Q: What does SevenNet-0 (machine-learned potential) give for CaAl2SnO6 (R32)?
A: The cell volume per atom is 10 A^3/atom.